Simulation summary

[r2SCAN shifted to the HSE06 gap] double perovskite RuLaCa2O6: onset of direct absorption at 1 per μm = 2.98 eV, theoretical onset above band gap = 0.12 eV, onset of direct absorption at 10 per μm = 3.18 eV, direct absorption at 589 nm = 0.00 per μm, efficiency of an ideal solar cell 0.5 μm thick by direct absorption = 4.6 %
[HSE06] protactinium plutonium nitride (Pa5PuN6) (#12): theoretical band gap = 0.0 eV
[r²SCAN] V4Si2N (#55): bulk modulus = 211 GPa
[r²SCAN] ordered LiBr0.75Cl0.25 (#31): mean Bader charge (Li) = 0.90 e, mean Bader charge (Br) = -0.89 e, mean Bader charge (Cl) = -0.92 e